Computed values

Calculations on HgCd3Te4 (space group P-43m) with r2SCAN+rVV10 and r2SCAN yield a C11 of 53.3 GPa, a C12 of 37.8 GPa and a C44 of 19.4 GPa.
With r2SCAN+rVV10 and r2SCAN, we obtain for Ba2YInTe5 (space group Cmc21) a C44 of 14.6 GPa, a C55 of 29.4 GPa and a C66 of 19.3 GPa.
Calculations on RuFeMg2O6 (space group R3) with r2SCAN+U and HSE06 yield a C15 of 5.3 GPa.
With r2SCAN+rVV10 and r2SCAN, we obtain for C5H4MgN2O5 (space group P21) a C11 of 111 GPa, a C12 of 32.6 GPa, a C13 of 23.1 GPa, a C22 of 48.6 GPa, a C23 of 33.8 GPa and a C33 of 39.4 GPa.
With r2SCAN meta-GGA, we obtain for Bi6ZnO16S2 (space group C2) a C11 of 75.3 GPa, a C12 of 25.4 GPa, a C13 of 44.7 GPa, a C22 of 96.1 GPa, a C23 of 28.0 GPa and a C33 of 117 GPa.
With r2SCAN+U and PBEsol+U, we obtain for SnV4S8 (space group F-43m) a C44 of 41.0 GPa, a C55 of 39.3 GPa, a C66 of 46.3 GPa, a C15 of -0.8 GPa, a C25 of 1.1 GPa and a C35 of -1.0 GPa.
With r2SCAN meta-GGA, we obtain for CdBeGe2As4 (space group I-4) a C11 of 107 GPa, a C12 of 48.0 GPa, a C13 of 49.1 GPa, a C33 of 108 GPa, a C44 of 53.0 GPa and a C66 of 51.7 GPa.
With r2SCAN meta-GGA, we obtain for tetragonal CdP2 a C11 of 90.3 GPa, a C12 of 45.7 GPa, a C13 of 46.1 GPa, a C33 of 106 GPa, a C44 of 30.9 GPa and a C66 of 41.3 GPa.
Calculations on Ga2TeSe2 (space group Cc) with r2SCAN+rVV10 and r2SCAN yield a C11 of 59.0 GPa, a C12 of 16.6 GPa, a C13 of 14.2 GPa, a C22 of 46.0 GPa, a C23 of 20.6 GPa and a C33 of 88.9 GPa.
With r2SCAN+rVV10 and r2SCAN, we obtain for TlErP2Se6 (space group P21) a C46 of 1.1 GPa.
Calculations on AgHoTe2 (space group P-421m) with r2SCAN+rVV10 and r2SCAN yield a C11 of 72.3 GPa, a C12 of 35.1 GPa, a C13 of 40.1 GPa, a C33 of 67.1 GPa, a C44 of 28.8 GPa and a C66 of 40.2 GPa.
Calculations on NaSb3F10 (space group P63) with r2SCAN meta-GGA yield a C11 of 55.7 GPa, a C12 of 26.6 GPa, a C13 of 9.0 GPa, a C33 of 24.4 GPa and a C44 of 8.9 GPa.
Calculations on wurtzite LaN with r2SCAN meta-GGA yield a C11 of 131 GPa, a C12 of 101 GPa, a C13 of 80.5 GPa, a C33 of 81.2 GPa and a C44 of 40.2 GPa.
Calculations on MnAg2GeS4 (space group I-4) with r2SCAN and HSE06 yield a C11 of 76.0 GPa, a C12 of 55.6 GPa, a C13 of 54.8 GPa, a C33 of 73.1 GPa, a C44 of 18.8 GPa and a C66 of 25.0 GPa.
Calculations on Ge2SeS (space group Pmc21) with r2SCAN+rVV10 and r2SCAN yield a C44 of 18.5 GPa, a C55 of 20.3 GPa and a C66 of 40.4 GPa.
With r2SCAN meta-GGA, we obtain for Bi2ScInO6 (space group R3) a C11 of 176 GPa, a C12 of 98.2 GPa, a C13 of 37.0 GPa, a C33 of 119 GPa, a C44 of 35.4 GPa and a C14 of 18.1 GPa.
With r2SCAN meta-GGA, we obtain for TaCu3Te2S2 (space group Cmm2) a C11 of 97.5 GPa, a C12 of 21.9 GPa, a C13 of 20.5 GPa, a C22 of 68.8 GPa, a C23 of 16.2 GPa and a C33 of 75.7 GPa.
With r2SCAN meta-GGA, we obtain for NbNaKOF5 (space group Pna21) a C44 of 18.0 GPa, a C55 of 10.3 GPa and a C66 of 21.5 GPa.
Calculations on WMnMg2O6 (space group R3) with r2SCAN+U and HSE06 yield a C15 of 4.4 GPa.
With r2SCAN+U and HSE06, we obtain for Y3MnO7 (space group C2221) a C44 of 99.2 GPa, a C55 of 97.2 GPa and a C66 of 82.1 GPa.
Calculations on MnSiON (space group Pca21) with r2SCAN+U and HSE06 yield a C11 of 99.4 GPa, a C12 of 60.7 GPa, a C13 of 48.4 GPa, a C22 of 127 GPa, a C23 of 60.4 GPa and a C33 of 134 GPa.
Calculations on Cu3BiS3 (space group P212121) with r2SCAN meta-GGA yield a C11 of 60.2 GPa, a C12 of 34.9 GPa, a C13 of 39.6 GPa, a C22 of 39.0 GPa, a C23 of 43.4 GPa and a C33 of 95.9 GPa.
Calculations on FeZnCu4Ge2S8 (space group Amm2) with r2SCAN and HSE06 yield a C44 of 49.1 GPa, a C55 of 48.9 GPa and a C66 of 20.2 GPa.
Calculations on gamma-BeLi2SiO4 with r2SCAN meta-GGA yield a C11 of 196 GPa, a C12 of 48.0 GPa, a C13 of 82.4 GPa, a C22 of 202 GPa, a C23 of 87.8 GPa and a C33 of 214 GPa.